Computed values

1. B₂Ca₃GePd₉ (space group P-3m1): r²SCAN Ca 3d PDOS at E_F (states/eV/Ca atom) 0.17, Pd 4d PDOS at E_F (states/eV/Pd atom) 0.19, Ge 4s PDOS at E_F (states/eV/Ge atom) 0.023, Ge 4p PDOS at E_F (states/eV/Ge atom) 0.80, B 2p PDOS at E_F (states/eV/B atom) 0.39
2. Ag₃Al₂Au₃ (space group P-62m): r²SCAN Ag 4d PDOS at E_F (states/eV/Ag atom) 0.032, Au 5d PDOS at E_F (states/eV/Au atom) 0.068, Al 3p PDOS at E_F (states/eV/Al atom) 0.28
3. AuLaZn₄ (space group Cmcm): r²SCAN La 5d PDOS at E_F (states/eV/La atom) 1.32, La 4f PDOS at E_F (states/eV/La atom) 0.14, Au 5d PDOS at E_F (states/eV/Au atom) 0.058, Zn 3d PDOS at E_F (states/eV/Zn atom) 0.008
4. NiSc₂Zn (space group P4/mmm): r²SCAN Sc 3d PDOS at E_F (states/eV/Sc atom) 0.75, Ni 3d PDOS at E_F (states/eV/Ni atom) 0.43, Zn 3d PDOS at E_F (states/eV/Zn atom) 0.018
5. Fe₄Ni₁₅Ta (space group P4/mmm): r²SCAN Ta 5d PDOS at E_F (states/eV/Ta atom) 0.24, Fe 3d PDOS at E_F (states/eV/Fe atom) 0.28, Ni 3d PDOS at E_F (states/eV/Ni atom) 0.58
6. BMn₂Pt₆ (space group Fm-3m): r²SCAN Mn 3d PDOS at E_F (states/eV/Mn atom) 0.11, Pt 5d PDOS at E_F (states/eV/Pt atom) 0.45, B 2p PDOS at E_F (states/eV/B atom) 0.15
7. RhY₂Zn₂ (space group C2/c): r²SCAN Y 4d PDOS at E_F (states/eV/Y atom) 1.09, Rh 4d PDOS at E_F (states/eV/Rh atom) 0.50, Zn 3d PDOS at E_F (states/eV/Zn atom) 0.012
8. USb (space group R-3m): r2SCAN+rVV10 U 6d PDOS at E_F (states/eV/U atom) 0.25, U 5f PDOS at E_F (states/eV/U atom) 0.29, Sb 5s PDOS at E_F (states/eV/Sb atom) 0.001, Sb 5p PDOS at E_F (states/eV/Sb atom) 0.039
9. AuBa₂Rh₃Sn₄ (space group P-4m2): r²SCAN Ba 5d PDOS at E_F (states/eV/Ba atom) 0.55, Rh 4d PDOS at E_F (states/eV/Rh atom) 0.70, Au 5d PDOS at E_F (states/eV/Au atom) 0.12, Sn 5s PDOS at E_F (states/eV/Sn atom) 0.056, Sn 5p PDOS at E_F (states/eV/Sn atom) 0.56
10. Ga₄PtSn₂Sr₂ (space group I4/mmm): r²SCAN Sr 4d PDOS at E_F (states/eV/Sr atom) 0.37, Pt 5d PDOS at E_F (states/eV/Pt atom) 0.22, Ga 4s PDOS at E_F (states/eV/Ga atom) 0.072, Ga 4p PDOS at E_F (states/eV/Ga atom) 0.18, Sn 5s PDOS at E_F (states/eV/Sn atom) 0.045, Sn 5p PDOS at E_F (states/eV/Sn atom) 0.21
11. LaY2Pd9 (space group R-3m): r²SCAN La 5d PDOS at E_F (states/eV/La atom) 0.55, La 4f PDOS at E_F (states/eV/La atom) 0.042, Y 4d PDOS at E_F (states/eV/Y atom) 0.49, Pd 4d PDOS at E_F (states/eV/Pd atom) 0.31
12. AlPd₂V (space group P4/mmm): r²SCAN Pd 4d PDOS at E_F (states/eV/Pd atom) 0.27, V 3d PDOS at E_F (states/eV/V atom) 0.92, Al 3p PDOS at E_F (states/eV/Al atom) 0.19
13. Ca₂Ga₅Pd₃ (space group Ibam): r²SCAN Ca 3d PDOS at E_F (states/eV/Ca atom) 0.33, Pd 4d PDOS at E_F (states/eV/Pd atom) 0.21, Ga 4s PDOS at E_F (states/eV/Ga atom) 0.051, Ga 4p PDOS at E_F (states/eV/Ga atom) 0.39
14. CoGaV (space group P-62m): r²SCAN V 3d PDOS at E_F (states/eV/V atom) 0.60, Co 3d PDOS at E_F (states/eV/Co atom) 0.44, Ga 4s PDOS at E_F (states/eV/Ga atom) 0.005, Ga 4p PDOS at E_F (states/eV/Ga atom) 0.11
15. CeSnTe₄Tl₂ (space group P2/m): r2SCAN+rVV10 Te 5s PDOS at E_F (states/eV/Te atom) 0.005, Te 5p PDOS at E_F (states/eV/Te atom) 0.37
16. Ca₃Ga₂In₂ (space group C2/m): r²SCAN Ca 3d PDOS at E_F (states/eV/Ca atom) 0.28, In 5s PDOS at E_F (states/eV/In atom) 0.031, In 5p PDOS at E_F (states/eV/In atom) 0.44, Ga 4s PDOS at E_F (states/eV/Ga atom) 0.010, Ga 4p PDOS at E_F (states/eV/Ga atom) 0.25
17. Ca5Al5Sn (space group P-6m2): r²SCAN Ca 3d PDOS at E_F (states/eV/Ca atom) 0.30, Al 3p PDOS at E_F (states/eV/Al atom) 0.34, Sn 5s PDOS at E_F (states/eV/Sn atom) 0.017, Sn 5p PDOS at E_F (states/eV/Sn atom) 0.45
18. AgNi₅Te₈ (space group F-43m): r²SCAN Ag 4d PDOS at E_F (states/eV/Ag atom) 0.086, Ni 3d PDOS at E_F (states/eV/Ni atom) 0.72, Te 5s PDOS at E_F (states/eV/Te atom) 0.043, Te 5p PDOS at E_F (states/eV/Te atom) 0.52
19. Al₂ScY₄ (space group R-3m): r²SCAN Y 4d PDOS at E_F (states/eV/Y atom) 1.17, Sc 3d PDOS at E_F (states/eV/Sc atom) 1.43, Al 3p PDOS at E_F (states/eV/Al atom) 0.23
20. AlCaFe₂ (space group Pmma): r²SCAN Ca 3d PDOS at E_F (states/eV/Ca atom) 0.29, Fe 3d PDOS at E_F (states/eV/Fe atom) 0.66, Al 3p PDOS at E_F (states/eV/Al atom) 0.40
21. Cl₅Cs₂In₂ (space group Imma): r2SCAN+rVV10 In 5s PDOS at E_F (states/eV/In atom) 0.21, In 5p PDOS at E_F (states/eV/In atom) 0.057, Cl 3p PDOS at E_F (states/eV/Cl atom) 0.048
22. CoGe₂Sc (space group Pbam): r²SCAN Sc 3d PDOS at E_F (states/eV/Sc atom) 0.39, Co 3d PDOS at E_F (states/eV/Co atom) 0.68, Ge 4s PDOS at E_F (states/eV/Ge atom) 0.024, Ge 4p PDOS at E_F (states/eV/Ge atom) 0.16
23. Co₂Ir₄Rh₃ (space group C2/m): r²SCAN Co 3d PDOS at E_F (states/eV/Co atom) 1.08, Rh 4d PDOS at E_F (states/eV/Rh atom) 0.97, Ir 5d PDOS at E_F (states/eV/Ir atom) 0.95
24. SbSe₃Y₄ (space group I4/mmm): r2SCAN+rVV10 Y 4d PDOS at E_F (states/eV/Y atom) 0.76, Sb 5s PDOS at E_F (states/eV/Sb atom) 0.007, Sb 5p PDOS at E_F (states/eV/Sb atom) 0.12, Se 4p PDOS at E_F (states/eV/Se atom) 0.072
25. La₄NiSn (space group P2₁/m): r²SCAN La 5d PDOS at E_F (states/eV/La atom) 0.71, La 4f PDOS at E_F (states/eV/La atom) 0.073, Ni 3d PDOS at E_F (states/eV/Ni atom) 0.19, Sn 5s PDOS at E_F (states/eV/Sn atom) 0.017, Sn 5p PDOS at E_F (states/eV/Sn atom) 0.20
26. C₂SbY₃ (space group P6₃/mmc): r²SCAN Y 4d PDOS at E_F (states/eV/Y atom) 0.34, C 2p PDOS at E_F (states/eV/C atom) 0.80, Sb 5s PDOS at E_F (states/eV/Sb atom) 0.023, Sb 5p PDOS at E_F (states/eV/Sb atom) 0.50
27. Sc2TiNi2 (space group Immm): r²SCAN Sc 3d PDOS at E_F (states/eV/Sc atom) 0.89, Ti 3d PDOS at E_F (states/eV/Ti atom) 1.54, Ni 3d PDOS at E_F (states/eV/Ni atom) 0.36
28. Ge₃La₂Ni₄P (space group P4mm): r²SCAN La 5d PDOS at E_F (states/eV/La atom) 0.67, La 4f PDOS at E_F (states/eV/La atom) 0.077, Ni 3d PDOS at E_F (states/eV/Ni atom) 0.74, Ge 4s PDOS at E_F (states/eV/Ge atom) 0.044, Ge 4p PDOS at E_F (states/eV/Ge atom) 0.38, P 3p PDOS at E_F (states/eV/P atom) 0.20
29. Al₅CaCuPt (space group Imm2): r²SCAN Ca 3d PDOS at E_F (states/eV/Ca atom) 0.22, Pt 5d PDOS at E_F (states/eV/Pt atom) 0.15, Cu 3d PDOS at E_F (states/eV/Cu atom) 0.060, Al 3p PDOS at E_F (states/eV/Al atom) 0.22
30. RhScZnZr (space group P4mm): r²SCAN Sc 3d PDOS at E_F (states/eV/Sc atom) 0.50, Zr 4d PDOS at E_F (states/eV/Zr atom) 0.95, Rh 4d PDOS at E_F (states/eV/Rh atom) 0.61, Zn 3d PDOS at E_F (states/eV/Zn atom) 0.016
31. CaLaRh4Sn2 (space group P-6m2): r²SCAN Ca 3d PDOS at E_F (states/eV/Ca atom) 0.31, La 5d PDOS at E_F (states/eV/La atom) 0.50, La 4f PDOS at E_F (states/eV/La atom) 0.042, Rh 4d PDOS at E_F (states/eV/Rh atom) 0.51, Sn 5s PDOS at E_F (states/eV/Sn atom) 0.046, Sn 5p PDOS at E_F (states/eV/Sn atom) 0.48
32. LaIr3Ge2 (space group P6/mmm): r²SCAN La 5d PDOS at E_F (states/eV/La atom) 0.18, La 4f PDOS at E_F (states/eV/La atom) 0.033, Ir 5d PDOS at E_F (states/eV/Ir atom) 0.22, Ge 4s PDOS at E_F (states/eV/Ge atom) 0.028, Ge 4p PDOS at E_F (states/eV/Ge atom) 0.12